Formula; Space group; Theory; Result
ScTi₂; P6/mmm, no. 191; DFT-r2SCAN; "mass density 4.00 g/cc; formation energy ΔE_cp relative to the most competing phases 81 meV atom⁻¹; cohesive energy per atom 4.38 eV atom⁻¹; D(E_F) 0.90 per eV per atom"
BaAg₂SiS₄; I4̄2m, no. 121; DFT-r2SCAN; "mass density 4.58 g/cc; formation energy ΔE_cp relative to the most competing phases -26 meV atom⁻¹; cohesive energy per atom 4.10 eV atom⁻¹"
rock salt TmSb; -; r2SCAN+rVV10; "mass density 8.59 g/cc; D(E_F) 0.112 per eV per atom"
Ni₃Ga₄Ge₄; P4̄3m, no. 215; DFT-r2SCAN; "mass density 7.18 g/cc; cohesive energy per atom 3.89 eV atom⁻¹; D(E_F) 0.296 per eV per atom"
YAu₂Al₂; P4/nmm, no. 129; DFT-r2SCAN; "mass density 9.18 g/cc; formation energy ΔE_cp relative to the most competing phases -27 meV atom⁻¹; cohesive energy per atom 4.41 eV atom⁻¹; D(E_F) 0.40 per eV per atom"
Rb₂LiAlF₆; Fm3̄m, no. 225; DFT-r2SCAN; "mass density 4.02 g/cc; formation energy ΔE_cp relative to the most competing phases 20 meV atom⁻¹; cohesive energy per atom 4.63 eV atom⁻¹"
NaCuO₂; Pnnm, no. 58; r2SCAN+U; "mass density 4.39 g/cc; formation energy ΔE_cp relative to the most competing phases 28 meV atom⁻¹"
CoPt₃; Cmmm, no. 65; DFT-r2SCAN; "mass density 18.38 g/cc; formation energy ΔE_cp relative to the most competing phases 25 meV atom⁻¹; cohesive energy per atom 5.55 eV atom⁻¹; D(E_F) 0.66 per eV per atom"
Hf₃Ti₂GeB₈; P6̄m2, no. 187; DFT-PBEsol; "mass density 9.05 g/cc; formation energy ΔE_cp relative to the most competing phases 35 meV atom⁻¹; D(E_F) 0.16 per eV per atom"
CaMg₃Al₂Te₇; P1, no. 1; DFT-r2SCAN; "mass density 3.86 g/cc; cohesive energy per atom 3.27 eV atom⁻¹"
Li₅Ag₂CuMg₄Ge₄Te₁₆; P2, no. 3; DFT-r2SCAN; "mass density 4.55 g/cc; formation energy ΔE_cp relative to the most competing phases 12 meV atom⁻¹; cohesive energy per atom 2.96 eV atom⁻¹"
CsRu(CN)₃; R3m, no. 160; r2SCAN+rVV10; "mass density 3.70 g/cc; formation energy ΔE_cp relative to the most competing phases -69 meV atom⁻¹; cohesive energy per atom 5.90 eV atom⁻¹"
ZrTi3B8; P6/mmm; DFT-r2SCAN; "mass density 4.97 g/cc; formation energy ΔE_cp relative to the most competing phases 14 meV atom⁻¹; cohesive energy per atom 6.86 eV atom⁻¹; D(E_F) 0.12 per eV per atom"
InGaTeSe; R3m, no. 160; DFT-r2SCAN; "mass density 5.19 g/cc; formation energy ΔE_cp relative to the most competing phases 31 meV atom⁻¹; cohesive energy per atom 3.06 eV atom⁻¹"
ZrSnO₄; Cmmm, no. 65; DFT-r2SCAN; "mass density 6.06 g/cc; formation energy ΔE_cp relative to the most competing phases 38 meV atom⁻¹; cohesive energy per atom 6.15 eV atom⁻¹"
Pd5ZnS; P4/mmm; DFT-r2SCAN; "mass density 10.02 g/cc; formation energy ΔE_cp relative to the most competing phases 5 meV atom⁻¹; cohesive energy per atom 3.92 eV atom⁻¹; D(E_F) 0.31 per eV per atom"